Compound	Space group	Case	Method	Remark	Result
gaseous RuH(Me-amd)(CO)2	-	Me-amd: N,N'-dimethylacetamidinate	ωB97X-V	-	μ 4.01 D
gas-phase reaction Bi(NMe2)3 + NH3 → Bi(NH2)(NMe2)2 + HNMe2	-	-	transition-state theory on r²SCAN-D4//PBE0-D3(BJ)	not checked against measurements; the barrier from the reactants' complex may be much higher	log10 of the reaction frequency per molecule (s⁻¹) in 100 Pa of co-reactant at 200 °C -2.3; log10 of the reaction frequency per molecule (s⁻¹) in 100 Pa of co-reactant at 300 °C -1.4; log10 of the reaction frequency per molecule (s⁻¹) in 100 Pa of co-reactant at 400 °C -0.8
amorphous indium gallium oxide with an atomic In:Ga ratio of 1:1	-	In atom (bonded to 5 O; 3.91 Å from the defect) at an O vacancy (charge 0; the missing O was bonded to 4 In; nearest metals In at 1.7 Å, In at 2.1 Å, In at 2.5 Å, In at 2.6 Å and Ga at 3.8 Å)	LAK on r²SCAN geometries	such values missed their lab check, which had only other elements; a learned potential made the glass; includes a lasting rearrangement of the glass	¹¹⁵In nuclear quadrupole coupling constant (C_Q) -257 MHz
α-quartz SiO2	P3221	N on O's site next to P on Si's site, charge 0	DFT-r2SCAN	such values missed their lab check	ΔEB(O 1s) relative to the perfect crystal (initial state, mean of 3 atoms 2.0 Å from the defect centre) 0.76 eV; defect-induced change in the 2p binding energy of one silicon atom 2.3 Å from the center of the defect (initial-state model, relative to the perfect crystal) -0.63 eV; defect-induced change in the 1s binding energy of one oxygen atom 3.0 Å from the center of the defect (initial-state model, relative to the perfect crystal) -0.34 eV; defect-induced change in the 2p binding energy of one silicon atom 3.1 Å from the center of the defect (initial-state model, relative to the perfect crystal) 0.33 eV; initial-state ΔEB(O 1s), defective minus perfect crystal, for a single atom 3.3 Å from the defect centre (lower signed value of 2 site types there) -0.35 eV; initial-state O 1s core-level binding energy shift relative to the pristine crystal for an atom 3.3 Å from the defect center (higher value of 2 inequivalent site types at that distance) 0.09 eV
P63mc 4H-SiC with 1.56% substitution of C by N (7.6×10²⁰ cm⁻³)	-	periodic array of neutral dopants, site beside 4 Si (quasi-cubic), at the undoped r2SCAN lattice, site symmetry 3m, no spin-orbit coupling	DFT-r2SCAN	not checked against measurements; another form is close in energy, and other methods may prefer it	scattering potential of the dopant for conduction electrons (product of cell volume and r.m.s. matrix element, wave vector change 1.18 Å⁻¹, 0.00 eV from the band edge) 100 eV Å³
zinc-blende gallium phosphide	-	gallium-site ruthenium (Ru(Ga)), net spin 1 μB at charge 0 and 2 μB at charge -1	DD-r²SCAN	the spin is unsure; such values missed their lab check	vertical emission energy for recombination of a conduction band electron with the defect in charge state 0 0.76 eV; vertical photoionisation energy for electron release from charge state -1 1.13 eV; vertical emission energy for radiative capture of a hole by the defect in charge state -1 1.22 eV; vertical photoionization energy for hole emission from charge state 0 1.59 eV
bridged organosilica glass (SiCOH) with 25% CH2 and 75% O bridges (simulated as Si32C16O48H32)	-	one Kr atom, at one cell's lowest site, centred 2.74 Å from the nearest atom of the undisturbed glass, closest contact Kr to H 2.86 Å	PBE0-D3(BJ) on r²SCAN+rVV10 geometries	not checked against measurements; the glass is a bond-switching model	solution energy (relative to the free gas, negative if bound) -0.26 eV
wurtzite GaN containing 16.7 at.% lutetium relative to total cations	-	(0001) film at +1% biaxial strain, one quasi-random Ga40Lu8N48 cell	r²SCAN+rVV10	not checked against measurements	longitudinal wave velocity along the c axis at constant electric displacement 6.58 km s⁻¹
underdense amorphous InGaZnO4 of density 4.75 g/cm³	-	O atom (bonded to 1 In and 3 Ga at 1.90 to 2.42 Å), defect-free, quenched sample 7	DFT-r2SCAN	such values missed their lab check; a learned potential made the glass	¹⁷O NMR quadrupolar coupling parameter C_Q 3.35 MHz; EFG asymmetry parameter η 0.32
amorphous In-Ga-Zn oxide (In:Ga:Zn = 2:3:1)	-	O atom (bonded to 1 In, 1 Ga and 1 Zn; 2.80 Å from the defect) at an O vacancy holding one H (charge +1; as H on metal; the missing O was bonded to 2 In, 1 Ga and 1 Zn; nearest metals Ga at 1.8 Å, In at 2.1 Å, Zn at 2.5 Å, In at 2.5 Å and In at 3.6 Å)	HSE06 on r²SCAN geometries	such values missed their lab check; a learned potential made the glass	¹⁷O NMR quadrupolar coupling parameter C_Q 5.26 MHz
fourth intermediate in the aqueous cleavage of the Si-N bond of SiH2(NH2)-NHSiH3 (a cluster model of hydrogen-rich nitride or polysilazane) by F⁻	-	3 further explicit waters, etchant at 1 mol/L, associative path; at this point: adduct	B3LYP-D4/C-PCM	-	silicon–nitrogen separation along the bond to the leaving group 2.086 Å
gaseous La(iPrCp)3	-	name: tris(isopropylcyclopentadienyl)lanthanum	ωB97X-D3(BJ)	-	ZPVE 13.852 eV
Al2Lu	No. 227	lutetium vacancy (V(Lu))	RPBE + dilute-defect thermodynamics with r²SCAN vibrations	the same calculation in r2SCAN missed its lab check on diffusion in compounds	log₁₀ of the thermal-equilibrium defect concentration per lattice site at 400 °C at exact stoichiometry -12.6; lg cd at thermal equilibrium, 400 °C, +0.2 at.% Al off stoichiometry, cd per lattice site -7.9; lg cd at thermal equilibrium, 400 °C, +0.2 at.% Lu off stoichiometry, cd per lattice site -17.4
Al2O3-on-Al0.25Ga0.75N heterostructure with (0001) substrate orientation	-	Ga atom (bonded to 2 N at 1.84 to 1.85 Å and 1 O at 1.92 Å; 1.9 Å from the defect's centre; 1.5 Å into the Al0.25Ga0.75N from the interface at the Ga face (0001) of Al0.25Ga0.75N) at an N vacancy (charge +3; 1.5 Å into the Al0.25Ga0.75N from the interface at the Ga face (0001) of Al0.25Ga0.75N) in a stack	PBEsol ΔSCF on HSE06 geometries	atoms' shifts narrowly missed their lab check; one small model of the interface; the glass has partly ordered; includes a wider rearrangement of the stack; atoms move off their sites	final-state (screening) contribution to the Ga 2p binding energy shift relative to the same atom in the defect-free structure -0.18 eV
clean (111) facet of Cu	-	trichloro(cyclopentadienyl)hafnium adsorbed on a full inhibitor layer of acetylacetone (enol) (bound by Hacac → C5H7O2* + ½ H2; 2.7 per nm²), less one molecule per cell,, 1.48 nm² cell, gas at 10 Pa	transition-state theory on optB88-vdW//r²SCAN+rVV10	not checked against measurements; the inhibitors move aside, over an unknown barrier; with estimated vibrations	base-10 logarithm of the equilibrium fractional coverage of the intact adsorbate at 250 °C, without reactions -6.3
ligand-exchange equilibrium [In(H2O)6]³⁺ + C2H3O3⁻ ⇄ [In(C2H3O3)(H2O)4]²⁺ + 2 H2O in aqueous medium	-	ligand, in any protonation state: glycolate	DLPNO-CCSD(T)/CBS//B3LYP-D4 plus ωB97M-V/SMD solvation with no outer waters	the same calculation in ωB97M-V/SMD missed its lab check; the method's mean absolute error on like measurements is 9.5 log units	decadic logarithm of the complexation constant at 25 °C 11.9